Calculated properties

Q: What does r²SCAN+rVV10 give for AlZn₅ (P6₃/mmc) (face: (0 0 1))?
A: The average surface energy of the equilibrium crystal shape is 0.87 J m-2, the flatness of the equilibrium crystal shape is 1.04, the elongation of the equilibrium crystal shape is 1, the energy of formation for a particle 5 nanometres in size is 0.133 eV per atom and the {0001} Wulff area fraction is 29 %.

Task: estimate the DFT (r2SCAN) result for Mn₄MoN₅ (P6₃/mmc).
Answer: net spin moment 0.00 Bohr magnetons per atom

Q: What does DFT (r2SCAN) give for In₃O₂₀Rb₂Re₅ (C2)?
A: The net spin moment is 0.00 Bohr magnetons per atom.

Task: estimate the DFT (r2SCAN) result for a neutral Al vacancy (V_Al) in Al₂CTa₃ (P4₁32) (Al-rich conditions).
Answer: formation energy 2.48 eV

Task: estimate the DFT (r2SCAN) result for a (203)-oriented AlCaLiN₂ surface (P-1).
Answer: surface energy σ 1.32 J m-2

Q: What does DFT (r2SCAN) give for the (021) surface of CuGa2O2(PO4) (C2/m)?
A: The IP is 4.85 eV.

Task: estimate the hybrid DFT (HSE06) result for ClGdI₈O₂₃Sn (P1).
Answer: calculated Eg 3.88 eV

Q: What does DFT (r2SCAN) give for the (0001) surface of Sc2Ta3Hg2C4 (P-3m1)?
A: The H adsorption energy (r2SCAN) is 0.26 eV, the r²SCAN adsorption energy of OH is 0.05 eV and the r²SCAN adsorption energy difference ΔE_H − ΔE_OH is 0.21 eV.

Task: estimate the DFT (r2SCAN) result for a neutral Nb vacancy (V_Nb) in A15 Nb₃Pt (Pm-3n).
Answer: vacancy-induced change in total magnetic moment 0.00 μ_B

Q: What does DFT (r2SCAN) give for Hf₁₆O₄₈OsZn₁₅ (R3)?
A: The average volume per atom is 11.6 A^3/atom.

Task: estimate the DFT (r2SCAN) result for HfHg2B (P-3m1).
Answer: formation enthalpy -0.40 eV per atom

Task: estimate the DFT (r2SCAN) result for O₃ScV (Ibca).
Answer: formation enthalpy -3.25 eV per atom